Computed values

Si–O bond-breaking reaction of the SiO2 model cluster Si(OH)F2-OSi(OH)3 with HO2⁻ (O–O bond retained) in water, 3 added explicit waters, c(etchant) = 1 mol/L, associative path instead of the lowest path located
functional: r2SCAN-D4/SMD//B3LYP-D4
remark: this method missed its lab check
Gibbs energy of activation at 25 °C taken as the largest increase from the reactants or any preceding minimum: 78.3 kJ mol⁻¹

the aqueous oxidation of the Ge-Ge bond of Ge(OGeH3)2(GeH3)-GeH3 (a cluster model of germanium under its native oxide) by H2O2, 3 further explicit waters, etchant at 1 mol/L, multistep oxidation
functional: ωB97M-V/SMD//B3LYP-D4
remark: this method missed its lab check; ωB97M-V's barriers for Ge and SiGe are far above those from measured etch rates
Gibbs energy of activation at 25 °C taken as the largest increase from the reactants or any preceding minimum: 130.9 kJ mol⁻¹
log₁₀(k_TST/s⁻¹) per bond (25 °C, [etchant] = 1 M): -10.1
log k_2 (Eyring, per bond, k_2 in M⁻¹ s⁻¹, 25 °C, infinite dilution): -10.1

aqueous HF2⁻ attack on the Si-H bond of the H-rich nitride or polysilazane model cluster SiH(NH2)2-H, 3 added explicit waters, c(etchant) = 1 mol/L, associative path instead of the lowest path located
functional: r2SCAN-D4/SMD//B3LYP-D4
remark: this method missed its lab check
Gibbs energy of activation at 25 °C taken as the largest increase from the reactants or any preceding minimum: 81.1 kJ mol⁻¹

the aqueous cleavage of the Si-Si bond of Si(SiH3)(OH)2-SiH3 (a cluster model of silicon) by water, no further explicit waters, etchant at 1 mol/L, direct path with no adduct
functional: PBE0-D3(BJ)/SMD//B3LYP-D4
remark: this method missed its lab check
Gibbs energy of activation at 25 °C taken as the largest increase from the reactants or any preceding minimum: 137.6 kJ mol⁻¹
log10 of the reaction rate per bond in 1/s from the Eyring equation for pure water at 25 °C: -11.3

hydrolytic cleavage in water of the silicon–chlorine bond on a halogen-etched silicon surface modeled as a Si(SiH3)3–Cl cluster, 1 extra explicit H2O, pure water with no added etchant, direct, adduct-free
functional: LC-ωPBE-D3(BJ)/SMD//B3LYP-D4
remark: this method missed its lab check; rough, as its top isn't a saddle; a lower path may exist
Gibbs energy of activation at 25 °C taken as the largest increase from the reactants or any preceding minimum: 89.8 kJ mol⁻¹
log10 of the reaction rate per bond in 1/s from the Eyring equation for pure water at 25 °C: -2.9

HO2⁻ attack on the Ti-N bond of Ti(OH)3-NHTi(OH)3 in water, with the O-O bond of HO2⁻ kept intact (cluster model of an oxidised Ti nitride surface), 3 additional explicit waters, etchant concentration 1 mol/L, via initial coordination of the entering group to the metal
functional: r2SCAN-D4/SMD//B3LYP-D4
remark: this method missed its lab check; the metal has fewer neighbors than in many solids, so may react far more easily than its film; the metal may hold too few waters; ωB97M-V's barriers on metals are below measured ones; forms with a further bridge, which can be much lower, were left out
Gibbs energy of activation at 25 °C taken as the largest increase from the reactants or any preceding minimum: 20.4 kJ mol⁻¹
log₁₀(k_TST/s⁻¹) per bond (25 °C, [etchant] = 1 M): 9.2

aqueous cleavage of the Si-C bond of Si(OH)3-CF3 (a cluster model of a low-k film, as made or after a plasma) by acid hydrolysis with H3O⁺, with 3 extra explicit water molecules and 1 M etchant, via an associative route
functional: ωB97M-V/C-PCM//B3LYP-D4
remark: this method missed its lab check; probably too high, as the hydronium must stay beside the bond
Gibbs energy of activation at 25 °C taken as the largest increase from the reactants or any preceding minimum: 168.8 kJ mol⁻¹
log₁₀(k_TST/s⁻¹) per bond (25 °C, [etchant] = 1 M): -16.8

aqueous Si(OSiH3)F2-OSiH3 + H3PO4 reaction (Si–O cleavage, SiO2 cluster model), with 2 extra explicit water molecules and 1 M etchant, via an associative route
functional: LC-ωPBE-D3(BJ)/SMD//B3LYP-D4
remark: this method missed its lab check
Gibbs energy of activation at 25 °C taken as the largest increase from the reactants or any preceding minimum: 59.7 kJ mol⁻¹
log₁₀(k_TST/s⁻¹) per bond (25 °C, [etchant] = 1 M): 2.3

Zr-O bond-breaking step in wet etching of ZrO2 (modeled by the Zr(OH)F2-OZr(OH)3 cluster) by liquid water, microsolvated by 3 additional waters, hydrolysis in pure water
functional: ωB97M-V/SMD//B3LYP-D4
remark: this method missed its lab check; the metal has fewer neighbors than in many solids, so may react far more easily than its film; the metal may hold too few waters; ωB97M-V's barriers on metals are below measured ones; forms with a further bridge, which can be much lower, were left out
Gibbs energy of activation at 25 °C taken as the largest increase from the reactants or any preceding minimum: 53.0 kJ mol⁻¹
log10 of the reaction rate per bond in 1/s from the Eyring equation for pure water at 25 °C: 3.5

the aqueous cleavage of the Si-Si bond of SiF3-SiH2F (a cluster model of silicon) by F⁻, 3 further explicit waters, etchant at 1 mol/L, associative path
functional: LC-ωPBE-D3(BJ)/SMD//B3LYP-D4
remark: this method missed its lab check; rough, as its top isn't a saddle
Gibbs energy of activation at 25 °C taken as the largest increase from the reactants or any preceding minimum: 94.5 kJ mol⁻¹
log₁₀(k_TST/s⁻¹) per bond (25 °C, [etchant] = 1 M): -3.8

aqueous reaction Si(OH)3-OH + HF2⁻ (Si–O bond scission), 4 added explicit waters, c(etchant) = 1 mol/L, associative path instead of the lowest path located
functional: r2SCAN-D4/SMD//B3LYP-D4
remark: this method missed its lab check
Gibbs energy of activation at 25 °C taken as the largest increase from the reactants or any preceding minimum: 54.6 kJ mol⁻¹

aqueous Ge(OH)3-OGe(OH)3 + HF reaction (Ge–O cleavage, GeO2 cluster model), no explicit water beyond the model, etchant concentration 1 mol·L⁻¹, associative mechanism
functional: r2SCAN-D4/SMD//B3LYP-D4
remark: this method missed its lab check
Gibbs energy of activation at 25 °C taken as the largest increase from the reactants or any preceding minimum: 63.9 kJ mol⁻¹
log₁₀(k_TST/s⁻¹) per bond (25 °C, [etchant] = 1 M): 1.6

SiHF2-SiH3 + HF2⁻ + NH4⁺ (aqueous Si–Si cleavage, Si cluster model), 1 M pre-complexed etchant, +3 explicit H2O, associative route, alternative to the lowest route found
functional: LC-ωPBE-D3(BJ)/SMD//B3LYP-D4
remark: this method missed its lab check
Gibbs energy of activation at 25 °C taken as the largest increase from the reactants or any preceding minimum: 82.6 kJ mol⁻¹

attack of F⁻(aq) that cleaves the In–O linkage in In(OH)2(H2O)–OSi(OH)3 (a molecular model of indium silicate), 3 additional explicit waters, etchant concentration 1 mol/L, via initial coordination of the entering group to the metal
functional: r2SCAN-D4/SMD//B3LYP-D4
remark: this method missed its lab check; the metal has fewer neighbors than in many solids, so may react far more easily than its film; the metal may hold too few waters; ωB97M-V's barriers on metals are below measured ones; forms with a further bridge, which can be much lower, were left out
Gibbs energy of activation at 25 °C taken as the largest increase from the reactants or any preceding minimum: 23.0 kJ mol⁻¹
log₁₀(k_TST/s⁻¹) per bond (25 °C, [etchant] = 1 M): 8.8

reaction of NH2OH, via its O atom, with the SiO2 cluster model SiF3-OSiH3 that breaks the Si–O bond in aqueous solution, 3 added explicit waters, c(etchant) = 1 mol/L, associative path instead of the lowest path located
functional: DLPNO-CCSD(T)/CBS//B3LYP-D4 plus ωB97M-V/SMD solvation
remark: this method missed its lab check
Gibbs energy of activation at 25 °C taken as the largest increase from the reactants or any preceding minimum: 58.7 kJ mol⁻¹

H3O⁺-mediated acid hydrolysis of SiH3-H at the silicon–hydrogen bond in aqueous media, reactants plus 3 explicit H2O, etchant conc. 1 M, direct non-adduct route
functional: r2SCAN-D4/SMD//B3LYP-D4
remark: this method missed its lab check; probably too high, as the hydronium must stay beside the bond
Gibbs energy of activation at 25 °C taken as the largest increase from the reactants or any preceding minimum: 116.9 kJ mol⁻¹
log₁₀(k_TST/s⁻¹) per bond (25 °C, [etchant] = 1 M): -7.7

aqueous cleavage of the Ge-N bond of Ge(OH)3-NHGeH3 (a cluster model of germanium oxynitride) by water, neat H₂O, associative path, 3 added explicit H₂O
functional: PBE0-D3(BJ)/SMD//B3LYP-D4
remark: this method missed its lab check
Gibbs energy of activation at 25 °C taken as the largest increase from the reactants or any preceding minimum: 49.1 kJ mol⁻¹
log10 of the reaction rate per bond in 1/s from the Eyring equation for pure water at 25 °C: 4.2

the aqueous cleavage of the Ge-H bond of Ge(GeH3)3-H (a cluster model of germanium) by HF with H3O⁺, 3 further explicit waters, etchant at 1 mol/L, its parts already together, direct path with no adduct
functional: ωB97M-V/C-PCM//B3LYP-D4
remark: this method missed its lab check; ωB97M-V's barriers for Ge and SiGe are far above those from measured etch rates
Gibbs energy of activation at 25 °C taken as the largest increase from the reactants or any preceding minimum: 143.6 kJ mol⁻¹
log10 of the per-bond transition state theory rate in s⁻¹ at 25 °C with 1 M preformed etchant complex: -12.4

aqueous-phase reaction of F⁻ with Si(OH)3-SiH(SiH3)2 (Si cluster model) that breaks the Si-Si bond, with 3 extra explicit water molecules and 1 M etchant, via an associative route
functional: ωB97M-V/C-PCM//B3LYP-D4
remark: this method missed its lab check
Gibbs energy of activation at 25 °C taken as the largest increase from the reactants or any preceding minimum: 35.0 kJ mol⁻¹
log₁₀(k_TST/s⁻¹) per bond (25 °C, [etchant] = 1 M): 6.7

the aqueous cleavage of the Si-Ge bond of Si(GeH3)2(OH)-GeH3 (a cluster model of SiGe) by acid hydrolysis with H3O⁺, 3 further explicit waters, etchant at 1 mol/L, direct path with no adduct
functional: PBE0-D3(BJ)/SMD//B3LYP-D4
remark: this method missed its lab check; probably too high, as the hydronium must stay beside the bond; ωB97M-V's barriers for Ge and SiGe are far above those from measured etch rates
Gibbs energy of activation at 25 °C taken as the largest increase from the reactants or any preceding minimum: 140.3 kJ mol⁻¹
log₁₀(k_TST/s⁻¹) per bond (25 °C, [etchant] = 1 M): -11.8

Si-Ge bond-breaking step in wet etching of SiGe (modeled by the Si(OH)2F-GeH3 cluster) by liquid water, neat H₂O, associative path, 3 added explicit H₂O
functional: ωB97M-V/C-PCM//B3LYP-D4
remark: this method missed its lab check; ωB97M-V's barriers for Ge and SiGe are far above those from measured etch rates
Gibbs energy of activation at 25 °C taken as the largest increase from the reactants or any preceding minimum: 78.7 kJ mol⁻¹
log10 of the reaction rate per bond in 1/s from the Eyring equation for pure water at 25 °C: -1.0

Si–Si bond scission by OH⁻ in water for the silicon model cluster SiH2F–SiH3, with 3 extra explicit water molecules and 1 M etchant, via an associative route
functional: r2SCAN-D4/SMD//B3LYP-D4
remark: this method missed its lab check; rough, as its top isn't a saddle
Gibbs energy of activation at 25 °C taken as the largest increase from the reactants or any preceding minimum: 30.8 kJ mol⁻¹
log₁₀(k_TST/s⁻¹) per bond (25 °C, [etchant] = 1 M): 7.4

aqueous GeH3-H + NH2O⁻ reaction (Ge-H bond broken), microsolvated by 3 extra waters, 1 mol/L etchant, direct reaction without forming an adduct, not the most favorable path found
functional: ωB97M-V/SMD//B3LYP-D4
remark: this method missed its lab check; ωB97M-V's barriers for Ge and SiGe are far above those from measured etch rates
Gibbs energy of activation at 25 °C taken as the largest increase from the reactants or any preceding minimum: 129.0 kJ mol⁻¹

H3O⁺-mediated hydrolytic cleavage of the Si–Si bond in the silicon model cluster SiH(OH)2-SiH3 in aqueous acid, reactants plus 3 explicit H2O, etchant conc. 1 M, direct non-adduct route
functional: DLPNO-CCSD(T)/CBS//B3LYP-D4 plus ωB97M-V/SMD solvation
remark: this method missed its lab check; probably too high, as the hydronium must stay beside the bond
Gibbs energy of activation at 25 °C taken as the largest increase from the reactants or any preceding minimum: 153.6 kJ mol⁻¹
log₁₀(k_TST/s⁻¹) per bond (25 °C, [etchant] = 1 M): -14.1

H3PO4-mediated hydrolytic scission of the Si–O bond in aqueous SiF3-OGa(OH)2(H2O) (a molecular model of gallium silicate), with 3 extra explicit water molecules and 1 M etchant, via an associative route
functional: LC-ωPBE-D3(BJ)/SMD//B3LYP-D4
remark: this method missed its lab check; the vibrations don't confirm a saddle; the metal has fewer neighbors than in many solids, so may react far more easily than its film; the metal may hold too few waters; forms with a further bridge, which can be much lower, were left out
ΔG‡(25 °C, largest rise from reactants or any earlier minimum, incl. off-path): 38.2 kJ mol⁻¹
log₁₀(k_TST/s⁻¹) per bond (25 °C, [etchant] = 1 M): 6.1

the aqueous cleavage of the Si-Ge bond of Si(GeH3)3-GeH3 (a cluster model of SiGe) by acid hydrolysis with H3O⁺, 3 further explicit waters, etchant at 1 mol/L, direct path with no adduct
functional: ωB97M-V/C-PCM//B3LYP-D4
remark: this method missed its lab check; probably too high, as the hydronium must stay beside the bond; ωB97M-V's barriers for Ge and SiGe are far above those from measured etch rates
Gibbs energy of activation at 25 °C taken as the largest increase from the reactants or any preceding minimum: 214.0 kJ mol⁻¹
log₁₀(k_TST/s⁻¹) per bond (25 °C, [etchant] = 1 M): -24.7

the aqueous cleavage of the Hf-N bond of HfF3-NHHf(OH)3 (a cluster model of the oxidised surface of a nitride of Hf) by OH⁻, 3 further explicit waters, etchant at 1 mol/L, hydrolysis
functional: LC-ωPBE-D3(BJ)/SMD//B3LYP-D4
remark: this method missed its lab check; the metal has fewer neighbors than in many solids, so may react far more easily than its film; the metal may hold too few waters; ωB97M-V's barriers on metals are below measured ones; forms with a further bridge, which can be much lower, were left out
Gibbs energy of activation at 25 °C taken as the largest increase from the reactants or any preceding minimum: 90.7 kJ mol⁻¹
log₁₀(k_TST/s⁻¹) per bond (25 °C, [etchant] = 1 M): -3.1

hydrolytic cleavage of the tin–oxygen bond of the SnO2 model compound Sn(OH)3-OSn(OH)3 by H3O⁺ in aqueous acid, explicit solvation by 3 extra waters, 1 molar etchant, hydrolytic mechanism
functional: ωB97M-V/SMD//B3LYP-D4
remark: this method missed its lab check; the metal has fewer neighbors than in many solids, so may react far more easily than its film; the metal may hold too few waters; ωB97M-V's barriers on metals are below measured ones; forms with a further bridge, which can be much lower, were left out
Gibbs energy of activation at 25 °C taken as the largest increase from the reactants or any preceding minimum: 48.9 kJ mol⁻¹
log₁₀(k_TST/s⁻¹) per bond (25 °C, [etchant] = 1 M): 4.2

aqueous-phase reaction SiF3-Si(SiH3)2GeH3 + H2O (Si–Si cleavage, SiGe cluster model), neat H₂O, associative path, 3 added explicit H₂O
functional: ωB97M-V/SMD//B3LYP-D4
remark: this method missed its lab check
Gibbs energy of activation at 25 °C taken as the largest increase from the reactants or any preceding minimum: 72.4 kJ mol⁻¹
log10 of the reaction rate per bond in 1/s from the Eyring equation for pure water at 25 °C: 0.1

aqueous Si(OH)3-OSi(OH)3 + HF reaction (Si–O cleavage, SiO2 cluster model), 2 added explicit waters, c(etchant) = 1 mol/L, associative path instead of the lowest path located
functional: PBE0-D3(BJ)/SMD//B3LYP-D4
remark: this method missed its lab check
Gibbs energy of activation at 25 °C taken as the largest increase from the reactants or any preceding minimum: 64.7 kJ mol⁻¹

Si-O scission of Si(CH2CH2CF3)(OH)2-OSiH3 by H2O aided by H3PO4 in water, modelling a low-k film or a silane-derived monolayer, with 3 extra explicit water molecules and 1 M etchant, via an associative route
functional: PBE0-D3(BJ)/SMD//B3LYP-D4
remark: this method missed its lab check
Gibbs energy of activation at 25 °C taken as the largest increase from the reactants or any preceding minimum: 91.3 kJ mol⁻¹
log₁₀(k_TST/s⁻¹) per bond (25 °C, [etchant] = 1 M): -3.2

Si-C bond oxidation by H2O2(aq) (low-k organosilicate, cluster model Si(OSiH3)2(OH)-CH3), microsolvated by 3 additional H2O, c(etchant) = 1 mol/L, oxidation in multiple steps
functional: ωB97M-V/C-PCM//B3LYP-D4
remark: this method missed its lab check; probably too high, as this functional overestimates saddles with a long O-O bond
Gibbs energy of activation at 25 °C taken as the largest increase from the reactants or any preceding minimum: 175.8 kJ mol⁻¹
log₁₀(k_TST/s⁻¹) per bond (25 °C, [etchant] = 1 M): -18.0